Simulation summary

Experimentally, NaBeSb (Ni2In type, P63/mmc) has a density of 3.71 g/cm³ (directly measured density). At the DFT-HSE06 level, NaBeSb (#129) shows a crystal density of 4.003 g cm⁻³, an average nearest-neighbour interatomic distance of 2.752 Å, an a-axis lattice constant of 4.185 Å, a lattice constant c of 7.281 Å and a Sb-site bond length averaged over the 4 nearest neighbours of 2.554 Å.